DFT results

CrFrSe2 [#160] was studied in HSE12s, where its conduction-band effective mass equals 0.39 m0.
Within DFT (PBEsol), ZnSiSbAs [#24] is found to have a conduction-band effective mass of 0.05 m0.
GaZn2NaO4 [#121] was studied in DFT (r2SCAN), where its conduction-band effective mass equals 0.27 m0.
Within HISS, an ultrathin sheet of orange HgI2 [#141] (2-layer) is found to have a conduction-band effective mass of 0.33 m0.
Within vdW-DF-C09, IrPTe [#14] is found to have a conduction-band effective mass of 0.77 m0.
ordered Hf0.5Ti1.5Ni2GaBi [#5] was studied in DFT (PBEsol) (remark: doubtful), where its conduction-band effective mass equals 0.69 m0.
Within HSE06+D3(BJ), an ultrathin sheet of Mo3S2Se4 [#8] (2-layer) is found to have a conduction-band effective mass of 0.44 m0.
ordered In0.5GaAl0.5Se3 [#15] was studied in mBEEF, where its conduction-band effective mass equals 0.12 m0.
Pb4Mg3Se7 [#12] was studied in HSE12, where its conduction-band effective mass equals 0.23 m0.
Within DFT (r2SCAN), InAl5PAs5 [Cm] (remark: doubtful) is found to have a conduction-band effective mass of 0.32 m0.
Ta2LuYO8 [#82] was studied in revTPSS, where its conduction-band effective mass equals 1.91 m0.
Within SCAN, an ultrathin sheet of InSbSe3 [#36] (1L) is found to have a conduction-band effective mass of 0.28 m0.
BaO3 [Aea2] was studied in MN15-L, where its conduction-band effective mass equals 0.93 m0.
Within DFT (PBEsol), K2HgSeTe [P21/m] is found to have a conduction-band effective mass of 0.17 m0.
Within HSE12s, Ga2InTeSe2 [#8] is found to have a conduction-band effective mass of 0.14 m0.
ordered Hg0.5Zn0.5S [#26] was studied in HSEsol, where its conduction-band effective mass equals 0.13 m0.
An ultrathin sheet of ordered MoS0.5Te1.5 [#31] (1L) was studied in mTASK, where its conduction-band effective mass equals 0.54 m0.
Within DFT (LDA), Mg6SiCTe2 [Fm-3m] is found to have a conduction-band effective mass of 0.31 m0.
MgCu2SiSe4 [I-42m] was studied in DFT (PBEsol), where its conduction-band effective mass equals 0.11 m0.
TiSi2C3 [#44] was studied in DFT (PBEsol), where its conduction-band effective mass equals 0.37 m0.
Cs2SnBrI3 [Immm] was studied in HISS, where its conduction-band effective mass equals 0.17 m0.
Within DFT (PBEsol), YAgSSe [R-3m] is found to have a conduction-band effective mass of 0.30 m0.
Within DFT (PBEsol), HgK2Cl4 [#12] is found to have a conduction-band effective mass of 0.45 m0.
Within DFT (PBEsol), ordered Ba0.25Sr0.5Ca0.25Zr0.5Ti0.5O3 [#160] is found to have a conduction-band effective mass of 0.90 m0.
Au4InTlK2I8 [#16] was studied in DFT (r2SCAN) (remark: doubtful), where its conduction-band effective mass equals 1.00 m0.
Mo2HfO8 [#164] was studied in MS0, where its conduction-band effective mass equals 0.91 m0.
Within DFT (PBEsol), SnCaN2 [#166] is found to have a conduction-band effective mass of 0.18 m0.
Within GAM, ordered Rb0.5K0.5GeH3 [#6] is found to have a conduction-band effective mass of 0.39 m0.
Within SCAN+rVV10, Y2ScAg3S6 [P31m] (remark: doubtful) is found to have a conduction-band effective mass of 1.06 m0.
Within DFT (LDA), ordered Ga0.5Al0.5Sb [#122] is found to have a conduction-band effective mass of 0.04 m0.
Li2KF3 [#139] was studied in DFT (LDA), where its conduction-band effective mass equals 0.61 m0.
CdInGaSiAs4 [I-4] was studied in DFT (r2SCAN), where its conduction-band effective mass equals 0.05 m0.